DFT results

extra Sc atom in porous organosilicate dielectric (SiCOH) with 2 CH3 : 3 Si, net charge +2, mean of per-cell minimum-energy sites / r2SCAN (remark: this method missed its lab check; the glass is a bond-switching model) / separation of the scandium atom from its closest neighbor: 2.28 angstrom